Formula  Space group  Method  Result  experiment
Gd2Pt  Pnma  r2SCAN meta-GGA  density 10.97 g/cm³; energy above competing phases 10 meV/atom; cohesive energy 5.49 eV/atom; states at Fermi level 0.85 per eV per atom  -
ScInSe3  R3m  r2SCAN+rVV10  density 4.98 g/cm³; cohesive energy 4.30 eV/atom  -
HfTa4C5  C2/m  r2SCAN meta-GGA  density 14.09 g/cm³; energy above competing phases 0 meV/atom; cohesive energy 8.41 eV/atom; states at Fermi level 0.25 per eV per atom  -
orthorhombic Ca3AsN  -  r2SCAN+rVV10  density 3.29 g/cm³; energy above competing phases -139 meV/atom; cohesive energy 4.23 eV/atom  -
BaCuFeS3  Ama2  r2SCAN meta-GGA  formation energy -1.16 eV/atom  -
RuSi4P4  P1  r2SCAN+rVV10  density 3.72 g/cm³; energy above competing phases -85 meV/atom; cohesive energy 4.88 eV/atom  -
La2O2S  Pnnm  r2SCAN meta-GGA  density 5.71 g/cm³; cohesive energy 6.68 eV/atom  La2O2S (hexagonal, P-3m1): density = 5.75 g/cm³
LiGaTe2  P-42c  r2SCAN+rVV10  density 4.72 g/cm³; energy above competing phases 15 meV/atom; cohesive energy 3.12 eV/atom  -